Task: estimate the r²SCAN result for chromium at the zinc position (Cr_Zn) in ordered Mg0.5Zn0.5O in Pmc2_1, no. 26 (an ordered alloy).
Answer: shortest Cr–O separation, defect charge +1 1.91 Å, off-center displacement of Cr (charge state +1) 0.09 Å, shortest Cr–O separation, defect charge 0 1.98 Å and off-center displacement of Cr (charge state 0) 0.19 Å

Q: What does HISS give for an oxygen divacancy (Va_O–Va_O) in corundum (Al2O3) (net spin 1 μB at charge -1 and 0 μB at charge -2) (remark: such values missed their lab check)?
A: The FWHM at 0 K of the luminescence from hole capture by a centre of charge -2 is 0.65 eV.

Task: estimate the RPBE//r2SCAN+rVV10 result for the etch step (*O)SiF3 + H2O(g) → *OH + SiF3(OH)(g) (H2O breaking the last Si-O back bond; once the site has reacted with 2 HF) on α-quartz SiO2(10-10) with 7.6 vicinal silanols per nm² (1.31 nm² cell) (remark: not checked against measurements).
Answer: adsorption energy E_ads before reaction (negative = exothermic) -0.32 eV, overall reaction energy (isolated reactants to isolated products) -0.42 eV, reaction energy ΔE at the most favourable site found (isolated reactants to isolated products) -0.49 eV, ΔE_rxn from isolated reactants to adsorbed products (before desorption) -0.55 eV and desorption energy of the gas-phase product 0.13 eV

Task: estimate the RPBE on rescaled r2SCAN geometries result for the Mg_Mo + C_i defect complex in Mo in Im-3m, no. 229 (108-site supercell, 1.97 Å apart, sharing 4 host neighbours, C beside 5 Mo) (remark: not checked against measurements; the interaction reaches far, so further shells and periodic images may matter).
Answer: binding energy Eb (positive values indicate an attractive interaction) 0.130 eV

Task: estimate the optB88-vdW//rev-vdW-DF2 result for the cleavage of HCN* into CH* and N* on the Al/Cu-terminated (101) surface of θ-phase CuAl2 (remark: not checked against measurements; the surface itself rearranges).
Answer: ΔE_rxn (species adsorbed separately) -0.65 eV

Task: estimate the HSE result for sodium in an interstitial position (Na_i) in ordered Ga0.875Al0.125As in F-43m, no. 216 (an ordered alloy).
Answer: shortest Na–Ga separation, defect charge +1 2.63 Å

Task: estimate the r2SCAN+rVV10 result for a neutral Al atom on In's site in bare InAs(110) surface (1.57 nm² cell).
Answer: bond-averaged d(Al–host) for Al in the surface atomic layer 2.44 Å, average Al–host bond length for Al in the second atomic layer 2.49 Å, average bond distance ⟨r⟩ to the surrounding host atoms for Al in the third atomic plane 2.48 Å, average aluminum–host bond distance in the fourth atomic layer 2.49 Å and d_avg of the Al–host bonds with Al in atomic layer 6 2.49 Å

Q: What does LAK on r2SCAN geometries give for an H on metal at an O vacancy holding one H (charge +1) in InGaZnO4 (amorphous, quench rate = 3 K/ps) (remark: such values missed their lab check, which had only other elements; a learned potential made the glass; some sites include a lasting rearrangement of the glass)?
A: The average absolute value of C_Q(²H) across 24 sites is 0.059 MHz, the minimum magnitude of the ²H quadrupolar coupling constant C_Q over 24 sites is 0.029 MHz, the magnitude of the ²H NQCC C_Q, highest of 24 sites is 0.103 MHz and the 1σ spread in the magnitude of C_Q(²H) across 24 sites is 0.018 MHz.